## amorphous phase of In-Ga-Zn-O with 1:4:1 cation stoichiometry, Ga atom (bonded to 5 O; 3.38 Å from the defect) at an O vacancy holding two H (charge +2; as one H on metal and a hydroxyl; the missing O was bonded to 1 In, 1 Ga and 2 Zn; nearest metals Zn at 1.9 Å, Zn at 2.0 Å, Ga at 2.2 Å, In at 2.4 Å and Ga at 3.5 Å)
r²SCAN results
remark: such values missed their lab check; a learned potential made the glass; the structure isn't a minimum in HSE06
⁷¹Ga quadrupolar coupling constant C_Q: -15.3 MHz
η_Q: 0.18

## amorphous InGaO_x (In/Ga = 1/5), Ga atom (bonded to 4 O at 1.83 to 1.88 Å) (the lower in coupling of 2 such), no defects, quench #6
HSE06 on r2SCAN geometries results
remark: such values missed their lab check; a learned potential made the glass
⁷¹Ga quadrupolar coupling constant C_Q: 13.5 MHz

## amorphous Ga-Zn oxide (Ga:Zn = 2:1), Ga atom (bonded to 4 O; 3.57 Å from the defect) at an O vacancy (charge +2; the missing O was bonded to 2 Ga and 1 Zn; nearest metals Zn at 2.6 Å, Zn at 3.0 Å, Ga at 3.1 Å, Ga at 3.2 Å and Ga at 3.6 Å)
r²SCAN results
remark: such values missed their lab check; a learned potential made the glass
⁷¹Ga quadrupolar coupling constant C_Q: -7.7 MHz
η_Q: 0.64

## amorphous Ga-Zn oxide (Ga:Zn = 5:1), Ga atom (neighbours O at 1.82, 1.90 and 1.93 Å; H at 1.54 Å; nearest metal Zn at 3.05 Å; 1.54 Å from the defect) at an O vacancy with one H 2.8 Å away (charge -1; as H on metal; the missing O was bonded to 3 Ga; the metals nearest to the vacant site are Ga at 1.5 Å, Ga at 1.6 Å, Ga at 2.3 Å, Ga at 2.9 Å and Ga at 3.1 Å)
HSE06 on r2SCAN geometries results
remark: such values missed their lab check; a learned potential made the glass; metals trap two of the electrons
⁷¹Ga quadrupolar coupling constant C_Q: -24.6 MHz
η_Q: 0.69

## amorphous form of Ga₂O₃, Ga atom (bonded to 4 O; 3.27 Å from the defect) at an O vacancy (charge +2; the missing O was bonded to 3 Ga; nearest metals Ga at 2.1 Å, Ga at 2.2 Å, Ga at 3.0 Å, Ga at 3.1 Å and Ga at 3.3 Å)
LAK on r2SCAN geometries results
remark: such values missed their lab check; a learned potential made the glass
⁷¹Ga quadrupolar coupling constant C_Q: 16.9 MHz

## amorphous InGaO_x (In/Ga = 1/2), Ga atom (bonded to 5 O at 1.87 to 2.09 Å), no defects, quench #4
r²SCAN results
remark: such values missed their lab check; a learned potential made the glass
⁷¹Ga quadrupolar coupling constant C_Q: 9.8 MHz
η_Q: 0.76

## amorphous InGaO_x (In/Ga = 1/1), Ga atom (bonded to 5 O; 3.65 Å from the defect) at interstitial H (charge -1; as H on metal; nearest metals In at 1.8 Å, In at 2.1 Å, Ga at 2.7 Å, In at 3.2 Å and Ga at 3.4 Å)
HSE06 on r2SCAN geometries results
remark: such values missed their lab check; a learned potential made the glass; usually not the lowest form at this charge; includes a lasting rearrangement of the glass
⁷¹Ga quadrupolar coupling constant C_Q: -11.4 MHz

## amorphous phase of In-Ga-Zn-O with 3:1:1 cation stoichiometry, Ga atom (bonded to 4 O at 1.82 to 1.87 Å), no defects, quench #6
r²SCAN results
remark: such values missed their lab check; a learned potential made the glass
⁷¹Ga quadrupolar coupling constant C_Q: 16.1 MHz
η_Q: 0.18

## amorphous In-Ga-Zn oxide (In:Ga:Zn = 1:2:1), Ga atom (bonded to 5 O; 3.64 Å from the defect) at an O vacancy holding one H (charge +1; as H on metal; the missing O was bonded to 1 In and 2 Ga; nearest metals Ga at 1.9 Å, In at 2.1 Å, Ga at 2.4 Å, Zn at 2.8 Å and In at 3.6 Å)
HSE06 on r2SCAN geometries results
remark: such values missed their lab check; a learned potential made the glass
⁷¹Ga quadrupolar coupling constant C_Q: -11.3 MHz

## amorphous phase of In-Ga-Zn-O with 2:3:1 cation stoichiometry, Ga atom (bonded to 4 O at 1.81 to 1.86 Å), no defects, quench #5
r²SCAN results
remark: such values missed their lab check; a learned potential made the glass
⁷¹Ga quadrupolar coupling constant C_Q: 13.6 MHz
η_Q: 0.72

## amorphous GaZnO_x (Ga/Zn = 1/1), Ga atom (bonded to 4 O; 3.81 Å from the defect) at interstitial H (charge +1; as a hydroxyl; nearest metals Ga at 2.4 Å, Zn at 2.5 Å, Ga at 2.6 Å, Zn at 3.1 Å and Zn at 3.1 Å)
HSE06 on r2SCAN geometries results
remark: such values missed their lab check; a learned potential made the glass; includes a lasting rearrangement of the glass
⁷¹Ga quadrupolar coupling constant C_Q: 17.9 MHz

## amorphous phase of In-Ga-Zn-O with 1:1:2 cation stoichiometry, Ga atom (bonded to 4 O; 3.58 Å from the defect) at interstitial H (charge -1; as H on metal; nearest metals Zn at 1.6 Å, Zn at 1.9 Å, Ga at 2.5 Å, Zn at 2.6 Å and Ga at 3.0 Å)
LAK on r2SCAN geometries results
remark: such values missed their lab check; a learned potential made the glass; usually not the lowest form at this charge
⁷¹Ga quadrupolar coupling constant C_Q: -16.4 MHz

## amorphous In-Ga-Zn oxide (In:Ga:Zn = 3:2:1), Ga atom (bonded to 4 O at 1.87 to 1.93 Å), defect-free, quenched sample 4
r²SCAN results
remark: such values missed their lab check; a learned potential made the glass
⁷¹Ga quadrupolar coupling constant C_Q: 12.0 MHz
η_Q: 0.19